PET-OMat-S (machine-learned potential) gives trigonal Ba2NiF6 (#164) a shear modulus (Hill average) of 30.84 GPa, a Young's modulus (Hill average) of 80.64 GPa, an elastic constant C11 of 112.7 GPa, an elastic constant C12 of 45.14 GPa, an elastic constant C13 of 50.78 GPa and an elastic constant C33 of 108.7 GPa.

DFT (r2SCAN) gives AlB2-type niobium diboride a lattice constant a of 3.101 Å and a lattice constant c of 3.323 Å. Experiment gives it a = 3.09, c = 3.31 Å (C32).

SevenNet-l3i5 (machine-learned potential) gives tetragonal Ba2AgO4 (#139) a formation energy of -1.5 eV per atom.

PET-OMat-S (machine-learned potential) gives cubic TiNb2Mo (#216) (remark: without LO-TO splitting) a highest zone-center phonon of 234 cm⁻¹.

DFT (r2SCAN) predicts that the (11-20) face of rhombohedral Ba2Pd6GeAs (#166) (6.7 Å film) has a computed band gap of 0.0 eV.

DFT (r2SCAN) gives Ti at the Sc position (site 2 of 2) in monoclinic Sc6AsS5 (#12) (16.7% Ti) a density of states within about 0.4 eV of the Fermi level of 0.447 states/eV per atom.

AM05 predicts that tetragonal Ba4AuGa (#123) has a density of states within about 0.4 eV of the Fermi level of 0.991 states/eV per atom.

r²SCAN+SOC predicts that the (11-20) surface of CuGeAsSe (R3m) (7.9 Å film) has an ionization energy of 5.1 eV.

DFT (r2SCAN) predicts that the (11-20) face of rhombohedral Pb4SnSeTe4 (#166) (6.7 Å film) has a mean distance to the nearest neighbour of 3.009 Å, a distance between the film's outermost nuclei of 4.599 Å and a shortest distance between two atoms of 2.830 Å.

PET-MAD-S 1.6 (machine-learned potential) predicts that the (110) surface of La3RhAu (Cmcm) (11.7 Å film) has a surface energy of 1.0 J/m².

hybrid DFT (HSE06) predicts that a neutral B-on-Ge antisite defect in hexagonal Co6BGe2 (#189) (27-atom cell) has a net spin moment of the cell of 25.33 μB and a largest spin moment on one atom of 1.663 μB.

DFT (PBEsol) gives a neutral Al-site vacancy in rhombohedral Ga4Al3Sb7 (#146) (28-atom cell) a computed widest gap near the Fermi level of 0.458 eV and a computed gap between filled and empty levels of 0.000 eV.

SCAN+rVV10 predicts that a neutral As vacancy (site 4 of 4) in In4Al3As4Sb3 (Imm2) (28-atom cell) has a computed gap between filled and empty levels of 0.000 eV.

hybrid DFT (HSE06) predicts that Cd5Hg7S10Se2 (Pm) has a computed band gap of 0.7 eV.

DFT (r2SCAN) predicts that cubic Nb3CoC4 (#221) has a density of 7.426 g/cm³, a mean distance to the nearest neighbour of 2.209 Å, a lattice constant a of 4.418 Å, a mean distance from Nb to its 6 nearest neighbours of 2.209 Å and a mean distance from Co to its 6 nearest neighbours of 2.209 Å.

hybrid DFT (HSE06) predicts that the (100) face of orthorhombic Cs2HgClBr3 (#71) (13.6 Å film) has an ionization energy of 5.9 eV.

DFT (LDA) predicts that trigonal LaCuGa (#157) has a density of states within about 0.4 eV of the Fermi level of 0.613 states/eV per atom.

DFT (LDA) predicts that a neutral S-on-Mo antisite defect (next to 1 S, 1 Se and 4 Te) in monoclinic Mo2SSeTe2 (#6) (36-atom cell) has a computed widest gap near the Fermi level of 0.291 eV and a computed gap between filled and empty levels of 0.000 eV.

MACE-MPA-0 (machine-learned potential) predicts that a neutral La-site vacancy (10-fold site) in rhombohedral La3Pt2 (#148) (30-atom cell, La-rich) (remark: doubtful: a label or description may not fit the structure that was computed) has a formation energy of 0.7 eV.

DFT (PBEsol) gives tetragonal Nb2MnSi2 (#127) (remark: not the ground state) a density of states within about 0.4 eV of the Fermi level of 0.583 states/eV per atom, a spin polarisation near the Fermi level of -10.26 % and a largest spin moment on one atom of 2.293 μB.

hybrid DFT (HSE06) gives Be at the Pd position in orthorhombic palladium diselenide (#61) (1 in 8) (remark: doubtful: it includes the strain energy of another functional's geometry) a substitution energy of 0.3 eV.

DD-r²SCANH predicts that Sn at the Mo position in tetragonal barium molybdate (1 in 8) has a net spin moment of the cell of 2 μB and a largest spin moment on one atom of 0.475 μB.

PET-MAD-S 1.6 (machine-learned potential) gives the (10-10) face of hexagonal LaRuZn (#189) (12.0 Å film) a surface energy of 1.1 J/m².

DFT (r2SCAN) gives a neutral Pd-site vacancy (next to 8 Pd and 4 Zn) in orthorhombic Pd8Zn2As (#71) (33-atom cell, from the pure elements) a formation energy of 0.7 eV.